TS3 structure on the In–P cleavage pathway of InCl₂(H₂O)-PH₂ (a molecular model of InP) reacting with H₃PO₄ in water, 3 further explicit waters, etchant at 1 mol/L, a path on which the metal first binds the new group; at this point: In-P breaks by ωB97M-V/SMD//B3LYP-D4 → WBI(In–P_leaving) 0.09, q_IAO(central In) 1.31 e, IAO atomic charge on the departing P atom 0.07 e